First-principles data

WSi2 [No. 139], aluminum on the tungsten sublattice at the (110) stacking fault, with a shift of 1/4[1-11] by PBEsol on r²SCAN geometries (remark: not checked against measurements) → ΔE_seg (site adjacent to the fault plane, nearest position, negative = segregation favored) -0.213 eV
amorphous SiO2 with 4.1 OH/nm², reaction O-[C3H9Si]* + Hf(MeCp)2Me2 → O-Hf(MeCp)2Me* + [C3H9Si]Me (Hf(MeCp)2Me2 = dimethylbis(methylcyclopentadienyl)hafnium) at a full inhibitor layer of (dimethylamino)trimethylsilane (bound by SiMe3(NMe2) + H* → SiC3H9* + C2H7N; 2.8 per nm²), less one molecule per cell,, 1.45 nm² cell by rev-vdW-DF2//r²SCAN+rVV10 (remark: not checked against measurements; one patch of a glass that a learned potential made; the slab has a lower form) → ΔEr for forming the adsorbed products from the non-interacting reactants -1.26 eV, overall energy change of reaction from isolated reactants to isolated products -0.81 eV
bare NiAl(110), surface Ni atom (bonded to 6 Al and 4 Ni, and to Al of the adsorbate; 0.2 Å below the adsorbate-free surface's top heavy atom) beside intact adsorbed Al(NMe2)3, coverage 1.08 per nm² by PBEsol ΔSCF on r²SCAN+rVV10 geometries (remark: its lab check passed, but had no case like this) → binding energy Eb of the nickel 2p3/2 level with respect to the Fermi energy after calibration to one experimental line 853.05 eV, Ni 2p3/2 binding energy shift relative to the substrate peak 0.17 eV
isolated neutral Al–Ar atom pair, lowest electronic state found, relative to the separate atoms by scalar-relativistic MP2 (remark: not checked against measurements) → E_int at R = 1.6 Å 7.647 eV, E_int at R = 1.8 Å 3.832 eV, E_int at R = 2 Å 2.042 eV, E_int at R = 2.2 Å 1.132 eV, E_int at R = 2.4 Å 0.632 eV, E_int at R = 2.6 Å 0.342 eV
the gas-phase dissociation ZrCpBr2⁻ → ZrCpBr⁻ + Br by ωB97M-V//ωB97X-D3(BJ) (remark: not checked against measurements; a ground state's spin is unsure) → energy of dissociation at 0 K 4.79 eV
a-Si3N4 surface bearing 4.3 NH2 groups and 4.3 NH groups per nm², reaction N-H* + Hf(NMe2)4 → N-Hf(NMe2)3* + HNMe2 (Hf(NMe2)4 = tetrakis(dimethylamido)hafnium) at a full inhibitor layer of butylamine (bound by BuNH2 → C4H11N*; 1.7 per nm²), less one molecule per cell,, 1.16 nm² cell, gas at 10 Pa by transition-state theory on rev-vdW-DF2//r²SCAN+rVV10 (remark: not checked against measurements; its edge-sharing tetrahedra may be unusually reactive; one patch of a glass that a learned potential made; the slab has a lower form; with estimated vibrations) → log10 of the net rate per site in s⁻¹ at 150 °C, ignoring competing reactions 2.7, log10 of the net rate per site in s⁻¹ at 250 °C, ignoring competing reactions 1.0, log10 of the net rate per site in s⁻¹ at 350 °C, ignoring competing reactions -0.2
the reaction BNB* → BN* + B* on Ru(10-15) by harmonic transition-state theory on optB88-vdW//rev-vdW-DF2 (remark: the same calculation in rev-vdW-DF2 missed its lab check on barriers) → log10 k_fwd (s⁻¹) at 200 °C 0.7, log10 k_fwd (s⁻¹) at 300 °C 2.9, log10 k_fwd (s⁻¹) at 400 °C 4.4, 300 °C reverse rate constant per site at unit coverages, log10(k/s⁻¹) 0.5
single Mo atom adsorbed on a pseudomorphic Ag single layer on Mo(110) by transition-state theory on RPBE with r²SCAN+rVV10's prefactor (remark: not checked against measurements; the clean slab's structure differs between functionals; the added element's arrangement is assumed) → single-path hopping rate in the most favourable direction at 25 °C 2.1e+09 s⁻¹, single-path hopping rate in the most favourable direction at 100 °C 8.1e+09 s⁻¹, single-path hopping rate in the most favourable direction at 250 °C 3.8e+10 s⁻¹
stepped (0001) surface of 4H-SiC (bilayer step height), all other surface sites capped by H, reaction Al(CH3)3(g) → Al(CH3)2* + CH3* (dissociative adsorption) at two neighbouring atoms of a step's edge (bare C and bare C), 2.62 nm² cell by HSE06-D3(BJ)//r²SCAN+rVV10 (remark: r2SCAN+rVV10 missed its lab check on barriers; a barrierless path may exist; a lower path may exist; a spin crossing wasn't calculated; its electronic state is in doubt) → activation barrier relative to the adsorbed state 1.18 eV, energy of the transition state above the separated reactants 0.56 eV, energy barrier of the reverse step 4.24 eV, overall reaction barrier, maximum energy rise from any state to a subsequent state 1.18 eV
second transition state in the aqueous cleavage of the Si-F bond of Si(OH)3-F by HO2⁻ (keeping its O-O bond), 3 further explicit waters, etchant at 1 mol/L, associative path; at this point: Si-F breaks by ωB97M-V/SMD//B3LYP-D4 → Si(central)–F(leaving) Wiberg index 0.20, charge of the central Si in Knizia's intrinsic atomic orbital scheme 1.90 e, partial charge on the leaving fluorine from intrinsic atomic orbital analysis -0.67 e
(Al, W)-codoped t-Hf0.5Zr0.5O2 (P42/nmc) with dopants on 12.5% and 6.25% of cation sites, respectively, stress-free, one quasi-random Hf13Zr13Al4W2O64 cell by PBEsol (remark: not checked against measurements; the tetragonal cell is distorted, and is tetragonal only on average) → pseudocubic lattice parameter, shortest axis 5.021 Å, intermediate pseudocubic lattice parameter 5.033 Å, longest pseudocubic lattice parameter 5.205 Å
Pt(111) (clean surface), tricarbonyl(trimethylenemethane)ruthenium adsorbed on a full inhibitor layer of aniline (bound by aniline → aniline*; 1.8 per nm²), 1.67 nm² cell, gas at 10 Pa by transition-state theory on r²SCAN+rVV10 (remark: not checked against measurements; it binds more strongly between the inhibitors; rates may be too high at low temperature; with estimated vibrations) → log10 of the equilibrium fractional coverage of the molecular (non-dissociated) precursor state at 250 °C, ignoring its reactions -7.2
dissociation of adsorbed HCN into adsorbed CH and N on the Al/Rh-terminated RhAl(110) surface by rev-vdW-DF2 (remark: this method missed its lab check) → ETS − EIS, with the adsorbed reactant as initial state 1.79 eV, apparent activation energy relative to the gas-phase reactant 0.46 eV
NH adsorbed on hydroxylated anatase TiO2(001), with 4.7 terminal OH per nm², coverage 0.78 per nm², reacted: NH2 (with H from the surface, on O) by r²SCAN+rVV10 (remark: not checked against measurements; the real surface's reconstruction is left out; other products may be lower) → reactive chemisorption energy, gas-phase reference (negative = exothermic) -2.13 eV
bare Cu(111) slab, O atom (bonded to S, and to Cu of the surface) of intact adsorbed MeSO3H, coverage 1.14 per nm² by PBEsol ΔSCF on r²SCAN+rVV10 geometries (remark: not checked against measurements) → core-level O 1s binding-energy shift (relative to O bonded to S in gaseous MeSO3H, after adding the adsorbate-free surface's work function) -1.40 eV
a-MoO3 vs. a-HfO2 substrate pair (the former modeling Mo native oxide with 4.1 OH/nm², the latter with 6.7 OH/nm²), initial uptake of MoO2Cl2 after the inhibitor butylphosphonic acid (100 Pa; a full layer wherever it stays), precursor at 10 Pa by transition-state theory on HSE06-D3(BJ)//r²SCAN+rVV10 (no better than guessing on published processes) (remark: r2SCAN+rVV10 missed its lab check on sticking probabilities; first steps on ideal surfaces, not a film's selectivity; one patch of a glass that a learned potential made; the limits are for a further step that takes 1 s or no time; this approach missed its lab check on selectivity; uptake on HfO2 is rough; uptake on oxidised Mo is rough) → lower end of the estimated range of log10 of the oxidised Mo versus HfO2 uptake-rate ratio at 250 °C 0.8, lower end of the estimated range of log10 of the oxidised Mo versus HfO2 uptake-rate ratio at 400 °C 0.6, lower end of the estimated range of log10 of the oxidised Mo versus HfO2 uptake-rate ratio at 550 °C 0.4, upper limit of the base-10 logarithm of the uptake rate on oxidised molybdenum relative to HfO2 at 250 °C 2.9, upper limit of the base-10 logarithm of the uptake rate on oxidised molybdenum relative to HfO2 at 400 °C 2.1, upper limit of the base-10 logarithm of the uptake rate on oxidised molybdenum relative to HfO2 at 550 °C 1.7
wurtzite Al0.67Sc0.33N(0001) film sandwiched between C-terminated TaC(111) electrodes under short-circuit conditions, 8 cation planes thick, ordered alloy with zigzag chains of the rarer cation, rock-salt TaC strained to fit the film, abrupt single-domain model by r²SCAN+rVV10 (remark: not checked against measurements) → polarization along the film normal for the mid-film geometry at zero electric field, with respect to the layered hexagonal structure 108.9 μC/cm2, electric displacement at the centre of the film 110.1 μC/cm2, εzz at the film center (relative to bulk at the same in-plane lattice) 0.2 %, mean out-of-plane polar cation–anion off-centring in the bulk material 0.50 Å
gas-phase electron-impact dissociative ionization CuF + e⁻ → Cu⁺ + F + 2e⁻ by B2GP-PLYP-D3(BJ)//ωB97X-D3(BJ) (remark: not checked against measurements) → 0 K thermochemical threshold energy 11.95 eV
a-InGaZnO (In:Ga:Zn = 1:2:1), O atom (bonded to 3 Ga; 2.50 Å from the defect) at an O vacancy (charge +2; the missing O was bonded to 2 Ga and 1 Zn; nearest metals Zn at 2.2 Å, Ga at 2.3 Å, Ga at 2.3 Å, Ga at 3.0 Å and Ga at 3.2 Å) by r²SCAN (remark: not checked against measurements; a learned potential made the glass; without the cell's charged background, about 0.2 eV higher per unit of positive charge; with the core hole its sign may differ) → initial-state O 1s binding energy relative to the average for oxygen in the defect-free film 0.41 eV, initial-state O 1s core-level shift (CLS) from the same atom's binding energy in the pristine structure 0.55 eV
gaseous SiCl2(OiPr), name: dichloro(isopropoxo)silicon by ωB97M-V without VV10//ωB97X-D3(BJ) → net dipole moment 2.64 D
gas-phase dissociation AlMe2(iPr) → AlMe2 + iPr by CCSD(T)//ωB97X-D3(BJ) (remark: not checked against measurements) → bond dissociation energy at 0 K 3.11 eV
antipolar Pbca phase of ZrO2, stress-free by PBEsol → pseudocubic lattice parameter, shortest axis 5.022 Å, intermediate pseudocubic lattice parameter 5.071 Å, longest pseudocubic lattice parameter 5.248 Å
Ga2O3 with an amorphous structure, Ga atom (bonded to 5 O at 1.86 to 1.99 Å), defect-free, quenched sample 3 by r²SCAN (remark: such values missed their lab check; a learned potential made the glass; the sign means little, as η is near 1) → ⁷¹Ga quadrupolar coupling constant C_Q 10.4 MHz, quadrupole asymmetry parameter η 0.99
a-InGaZnO (In:Ga:Zn = 4:2:3), In atom (neighbours O at 2.01, 2.08, 2.23 and 2.31 Å; H at 1.84 Å; nearest metal Ga at 3.10 Å; 1.84 Å from the defect) at an O vacancy holding two H (charge +2; as one H on metal and a hydroxyl; the missing O was bonded to 3 In; nearest metals In at 2.0 Å, In at 2.2 Å, In at 2.2 Å, Ga at 3.0 Å and Zn at 3.1 Å) by r²SCAN (remark: not checked against measurements; a learned potential made the glass; without the cell's charged background, about 0.2 eV higher per unit of positive charge; with the core hole its sign may differ) → initial-state In 1s binding energy relative to the average for indium in the defect-free film 0.57 eV, initial-state In 1s core-level shift (CLS) from the same atom's binding energy in the pristine structure 0.89 eV